Calculated properties

orthorhombic Mn3Cu3Sn2 in Amm2, no. 38 was studied in MACE-MPA-0 (machine-learned potential), where its bulk modulus B_0 equals 75 GPa.

Within DFT (PBEsol), cubic TeSe3 in Im-3m, no. 229 is found to have a bulk modulus B_0 of 75 GPa.